Computed values

| Compound | Symmetry | Method | Reflectance (450 nm) [%] | Reflectance (550 nm) [%] | Reflectance (633 nm) [%] | Reflectance (650 nm) [%] |
|---|---|---|---|---|---|---|
| trigonal Au$_3$O$_2$Rb$_9$ | P-3m1, trigonal | DFT-r2SCAN | 9 | 5 | 5 | 6 |
| tetragonal CuPd$_4$Sb$_3$Sr$_2$ | P-4m2, tetragonal | DFT-r2SCAN | 44 | 47 | 52 | 51 |
| orthorhombic Ag$_3$In$_8$La$_3$ | Immm, orthorhombic | DFT-r2SCAN | 58 | 59 | 61 | 61 |
| V6RhGe | Pm-3 | DFT-r2SCAN | 61 | 68 | 68 | 69 |
| tetragonal AgCaNSr$_2$ | P4/mmm, tetragonal | r²SCAN+rVV10 | 32 | 22 | 20 | 19 |
| tetragonal AlNi$_9$Sc$_2$ | P4/mmm, tetragonal | DFT-r2SCAN | 57 | 62 | 65 | 64 |
| monoclinic Nb$_8$RhTi$_2$ | C2/m, monoclinic | DFT-r2SCAN | 56 | 59 | 65 | 66 |
| tetragonal AsGeHf$_2$ | P4/mmm, tetragonal | DFT-r2SCAN | 45 | 44 | 42 | 42 |
| rhombohedral AlAu$_2$Bi | R-3m, rhombohedral | DFT-r2SCAN | 68 | 74 | 71 | 72 |
| cubic NiPtScZn | F-43m, cubic | DFT-r2SCAN | 40 | 53 | 56 | 56 |
| beta-NiZn | Pm-3m, cubic | DFT-r2SCAN | 44 | 58 | 61 | 61 |
| orthorhombic Au$_4$Si$_2$Sr | Cmmm, orthorhombic | DFT-r2SCAN | 53 | 49 | 49 | 48 |
| tetragonal FePtRh$_2$ | P4/mmm, tetragonal | DFT-r2SCAN | 72 | 74 | 71 | 71 |
| tetragonal Al$_5$CuNi$_2$Ti$_2$ | P4/mbm, tetragonal | DFT-r2SCAN | 45 | 53 | 61 | 62 |
| tetragonal Au$_2$MgSnSr | I-4m2, tetragonal | DFT-r2SCAN | 51 | 63 | 62 | 62 |
| La8AuZn2 | C2/m | DFT-r2SCAN | 66 | 70 | 68 | 68 |
| cubic Ag$_2$Ca | Fd-3m, cubic | DFT-r2SCAN | 64 | 82 | 86 | 86 |
| tetragonal GaMn$_2$Nb | P4/mmm, tetragonal | DFT-r2SCAN | 53 | 51 | 55 | 56 |
| Sr2Cu3Zn | Fmmm | DFT-r2SCAN | 52 | 61 | 62 | 61 |
| orthorhombic Rh$_2$ScSn$_2$ | Pmmn, orthorhombic | DFT-r2SCAN | 42 | 44 | 47 | 48 |
| tetragonal Au$_2$Fe | I4/mmm, tetragonal | DFT-r2SCAN | 63 | 60 | 66 | 66 |
| tetragonal InO$_4$Pd$_2$ | I4$_1$/a, tetragonal | DFT-r2SCAN | 26 | 23 | 20 | 20 |
| cubic Al$_2$FeTi | F-43m, cubic | DFT-r2SCAN | 47 | 50 | 55 | 56 |
| tetragonal InPd$_3$Zr$_8$ | P4/mmm, tetragonal | DFT-r2SCAN | 58 | 60 | 61 | 61 |